DFT results

As2Te2Se (R3m) by PBE+D4 → formation enthalpy -0.04 eV/atom
HfZrNbN3 (Imm2, no. 44) by MS2 (remark: doubtful: it includes the strain energy of another functional's geometry) → formation enthalpy -1.59 eV/atom
Ti4Al2CN (P-3m1, no. 164) by TPSS (remark: doubtful: it includes the strain energy of another functional's geometry) → formation enthalpy -1.00 eV/atom
Ni3SnBi (P-6m2, no. 187) by AM05 (remark: doubtful: it includes the strain energy of another functional's geometry) → formation enthalpy 0.01 eV/atom
Zr2S3Se, 2D sheet by PBEsol+SOC (remark: doubtful: it includes the strain energy of another functional's geometry) → formation enthalpy -1.50 eV/atom
CsPt2Te3 (R-3m) by DFT-LDA (remark: doubtful: it includes the strain energy of another functional's geometry) → formation enthalpy -0.51 eV/atom
Co2PtNi (Cmmm, no. 65) by PET-OMat-S (machine-learned potential) → formation enthalpy -0.03 eV/atom
Zn7S4Se3 (R3m, no. 160), R3m ordering, 43% unlike pairs by DFT (PBEsol) → formation enthalpy -0.74 eV/atom
SnReTe4 (P2/m, no. 10) by DFT (PBEsol) → formation enthalpy 0.01 eV/atom
HfZr3Se8 (Cmmm, no. 65) by DFT (PBE) (remark: doubtful: it includes the strain energy of another functional's geometry) → formation enthalpy -1.02 eV/atom
PdNiSi2 (Pmn21) by DFT (PBE) (remark: doubtful: it includes the strain energy of another functional's geometry) → formation enthalpy -0.45 eV/atom
Sr2TaTiO6 (Fm-3m, no. 225) by MACE-MPA-0 (machine-learned potential) → formation enthalpy -3.20 eV/atom